At the LAK on r²SCAN geometries level, a Ga atom (bonded to 6 O at 1.87 to 2.28 Å) in amorphous indium gallium zinc oxide with an atomic ratio of In:Ga:Zn = 1:4:1 (pristine, quenched model 2) (remark: such values missed their lab check; a learned potential made the glass; the sign means little, as η is near 1) shows a C_Q(⁷¹Ga) of 14.3 MHz.
At the r2SCAN meta-GGA level, a Zn atom (bonded to 4 O and 1 H; to 4 O without the defect; 2.14 Å from the defect) at an O vacancy holding one H (charge -1; as H on metal; the missing O was bonded to 1 In and 3 Zn; nearest metals Zn at 1.5 Å, Zn at 1.8 Å, In at 2.0 Å, Zn at 2.5 Å and Zn at 3.1 Å) in In-Zn-O in the amorphous phase (In:Zn at. ratio 1:3) (remark: such values missed their lab check; a learned potential made the glass; it may ionize in a larger cell; metals trap two of the electrons, and in HSE06 such forms are almost never as stable as charge +1) shows an electric quadrupole interaction constant C_Q(⁶⁷Zn) of 23.8 MHz and a quadrupole asymmetry parameter η of 0.66.
According to transition-state theory on rev-vdW-DF2//r²SCAN+rVV10, the reaction O-H* + Hf(NMe2)4 → O-Hf(NMe2)3* + HNMe2 (Hf(NMe2)4 = tetrakis(dimethylamido)hafnium) at a full inhibitor layer of aniline (bound by aniline + OH* → C6H6N* + H2O; 2.7 per nm²), less one molecule per cell, on a-MoO3 with 4.1 OH/nm² (Mo native oxide model) (supercell area 1.46 nm², p_gas = 10 Pa) (remark: not checked against measurements; one patch of a glass that a learned potential made; with estimated vibrations) has an Arrhenius activation energy for desorption of the gaseous product at 250 °C of 0.73 eV and a log10 k_des (k_des in s⁻¹) for the gaseous product at 250 °C of 11.7.
At the ωB97M-V/SMD//B3LYP-D4 level, the aqueous oxidation of the Si-Si bond of SiH2(OH)-SiH2CH3 (a cluster model of carbon-doped silicon) by peracetic acid (reactants plus 3 explicit H2O, etchant conc. 1 M, multistep oxidative route) (remark: this method missed its lab check) shows a Gibbs free energy of activation ΔG‡ at 25 °C for the greatest climb from the reactants or any previously reached minimum of 74.2 kJ/mol, a log10(k_Eyring/s⁻¹) per bond at 25 °C with 1 mol/L etchant of -0.2 and an Eyring log(k2/M⁻¹ s⁻¹) per bond at 25 °C and infinite dilution of -0.2.
According to transition-state theory on ωB97M-V//r²SCAN+rVV10, the reaction O-H* + SiMe3(OEt) → O-SiMe3* + EtOH (first ligand exchange) on amorphous SiO2 with 4.1 OH/nm² (1.45 nm² supercell) (remark: r2SCAN+rVV10 missed its lab check on barriers; one patch of a glass that a learned potential made) has a log10(k/s⁻¹) from the adsorbed state at 100 °C of -5.8, a log10(k/s⁻¹) from the adsorbed state at 200 °C of -2.1, a log10(k/s⁻¹) from the adsorbed state at 300 °C of 0.3 and a log10(k/s⁻¹) from the adsorbed state at 400 °C of 2.0.
At the LAK + Boltzmann transport with a constant mean free path level, Mg3Pt in No. 194 (r²SCAN geometry) (remark: the same calculation in r2SCAN missed its lab check; a component's sign depends on the scattering that is assumed) shows a 295 K ordinary Hall coeff. (low field, B along a, − for electrons, + for holes) of -0.326 ×10⁻¹⁰ m³/C, an ordinary weak-field Hall coefficient at 295 K with the field along the c axis (negative for electron-like carriers) of 1.18 ×10⁻¹⁰ m³/C and an ordinary RH at 295 K (low-field limit, directional average, negative if electron-like) of 0.174 ×10⁻¹⁰ m³/C.
At the ωB97M-V//ωB97X-D3(BJ) level, the unimolecular decomposition Mo(CO)6⁻ → CO + Mo(CO)5⁻ in vacuum (remark: not checked against measurements) shows a dissociation energy at 0 K of 0.09 eV.
According to r²SCAN-D4//ωB97X-D3(BJ), the gas-phase ion-pair formation e⁻ + Si(OH)3(OEt) → Si(OH)3⁻ + OEt⁺ (rearranged) + e⁻ (remark: not checked against measurements) has a reaction threshold energy from thermochemistry at 0 K of 10.27 eV.
At the HSE06 on r²SCAN geometries (VASP) level, Al substituting for Ga at an extrinsic stacking fault (ESF) on (111) in gallium monoarsenide in No. 216 (defect charge 0, its bulk site taken as zero) (remark: not checked against measurements) shows a relative defect energy ΔE at a cubic (k) site 1.2 Å from the fault mid-plane towards the anion-polar face of -0.011 eV and an E_seg (hexagonal stacking, 2.0 Å from the fault midplane toward the cation face) of -0.001 eV.
At the ωB97X-D3(BJ) level, gaseous SnH3(NHMe)⁻ (doublet, anion of: trihydrido(methylamido)tin) (remark: the ion is at best metastable) shows an E_ZPE of 1.902 eV.
At the RPBE//rev-vdW-DF2 level, the bond-breaking step that turns adsorbed AlH2(CH2CHCH2) into adsorbed AlH(CH2CHCH2) plus hydrogen adatom on Al/Co-terminated CoAl(110) (remark: the top lies below the separated reactants or products) shows a forward activation barrier from the adsorbed reactant of 0.01 eV and a transition-state level on the energy profile, with the gas-phase reactant as zero of -2.77 eV.
At the HSE06 hybrid DFT level, an adatom of O on free-standing monolayer WSi2N4 shows a q at EF = E_VBM + Eg/2 of -1 e, a highest stable charge state of 0.00 e and a lowest thermodynamically stable charge state of -2 e.
According to DD-PBE0, substitutional Cl at the O site in amorphous InGaZnO4 quenched at 3 K/ps (O site, original bond lengths Ga–O 1.88 Å, Zn–O 2.02 and 2.10 Å, In–O 2.29 Å) (remark: a learned potential made the glass; not checked against measurements; one site in one model; includes a lasting rearrangement of the glass) has an energy of the oxygen vacancy filling reaction with half a molecule of Cl2 (defect charge 0 unfilled and +1 filled, Fermi level at the conduction band minimum, negative if favoured) of -1.84 eV and an energy of the oxygen vacancy filling reaction with half a molecule of Cl2 (defect charge +2 unfilled and +1 filled, Fermi level at the conduction band minimum, negative if favoured) of -2.23 eV.
According to LAK on r²SCAN geometries, a Zn atom (bonded to 4 O; 3.35 Å from the defect) at an O vacancy holding one H (charge +1; as H on metal; the missing O was bonded to 3 In and 1 Zn; nearest metals Zn at 2.2 Å, In at 2.2 Å, In at 2.3 Å, In at 2.3 Å and Zn at 3.4 Å) in In-Zn-O in the amorphous phase (In:Zn at. ratio 2:1) (remark: such values missed their lab check; a learned potential made the glass) has an electric quadrupole interaction constant C_Q(⁶⁷Zn) of 27.3 MHz.
According to LDA on r²SCAN+rVV10 geometries, a vacancy of N at the 180° domain wall on (21-30) in wurtzite AlN (an IDB* with a kink every 2½ cells, whose step moves those kinks, charge +3, one defect per 123 Å² of wall) (remark: not checked against measurements) has an energy barrier for moving the defect-free domain wall over the same wall area of 1.448 eV.
According to B2GP-PLYP-D3(BJ)//ωB97X-D3(BJ), the gas-phase ion-pair formation e⁻ + Mo(CO)3(CNMe) → Mo(CO)2(CNMe)⁻ + CO⁺ + e⁻ (CNMe: methyl isocyanide) (remark: not checked against measurements) has a reaction threshold energy from thermochemistry at 0 K of 14.87 eV.